Calculated properties

Q: What does r2SCAN give for orthorhombic LaY2Au3 intermetallic (Cmmm) (remark: with spin-orbit coupling)?
A: The formation energy ΔEcp relative to the most competing phases is 73 meV atom⁻¹.